hydroxylated (-111) face of monoclinic-phase ZrO2 bearing 4.5 bridging OH groups per square nanometer, C atom (bonded to 2 H and 2 C) of intact adsorbed Si(nPr)Cl3, adsorbed at an areal density of 0.75/nm² / r2SCAN ΔSCF on r2SCAN+rVV10 geometries (remark: not checked against measurements; partly dissociated, with a bond stretched by over 18%; at best metastable, as a reacted form is lower; a bond of the surface opens) / core-level C 1s binding-energy shift (relative to C bonded to 2 H and 2 C in gaseous Si(nPr)Cl3): -1.81 eV / initial-state part of the C 1s shift (relative to C bonded to 2 H and 2 C in gaseous Si(nPr)Cl3): -0.85 eV / final-state (screening) part of the C 1s shift (relative to C bonded to 2 H and 2 C in gaseous Si(nPr)Cl3): -0.96 eV
α-cristobalite SiO2(101) with 4.9 single silanols per nm², C atom (in C3H9ClSbSeSi; bonded to 3 H and Si; one of 3 alike) of the adsorbed product of the step O-SbCl2* + Se(SiMe3)2 → O-SbCl(Se(SiMe3))* + SiMe3Cl (earlier: SbCl3 binds at O-H and loses Cl as HCl), coverage 0.61 per nm² / PBEsol ΔSCF on r2SCAN+rVV10 geometries (remark: not checked against measurements; the product may have lower forms; less sure, as electrons probably drifted into a level that the hole pulls down) / core-level C 1s binding-energy shift (relative to C bonded to 3 H and Si in gaseous Se(SiMe3)2): -0.29 eV
clean 4H-SiC(11-20) surface, C atom (in C2H6Ga; bonded to 3 H and Ga; one of 2 alike) of reacted GaMe3 (split into C2H6Ga (on C) and CH3 (on Si)), adsorbed at an areal density of 0.93/nm² / r2SCAN ΔSCF on r2SCAN+rVV10 geometries (remark: not checked against measurements; other products may be lower) / E_B(C 1s) − E_B(C 1s, C bonded to 3 H and Ga in gas-phase GaMe3): -0.58 eV / initial-state contribution to the C 1s core-level shift relative to C bonded to 3 H and Ga in gaseous GaMe3: 1.21 eV / final-state (screening) contribution to the C 1s core-level shift relative to C bonded to 3 H and Ga in gaseous GaMe3: -1.79 eV
bare monoclinic HfO2(-111), C atom (in C2H6ClSi; bonded to 3 H and Si; one of 2 alike) of reacted SiMe2Cl2 (split into C2H6ClSi (on Hf and O) and Cl (on Hf)), coverage 0.76 per nm² / HSE06 ΔSCF on r2SCAN+rVV10 geometries (remark: not checked against measurements; other products may be lower) / core-level C 1s binding-energy shift (relative to C bonded to 3 H and Si in gaseous SiMe2Cl2): -0.74 eV